* gittinsite (ZrCaSi2O7): r²SCAN most intense Raman peak 545 cm^-1, strongest Raman peak area as % of total spectral area 13, scattering efficiency per unit path length and solid angle of the strongest Raman peak 17 ×10⁻⁹ per cm per sr, total Raman scattering efficiency 130 ×10⁻⁹ per cm per sr, ⟨ε∞⟩ 3.17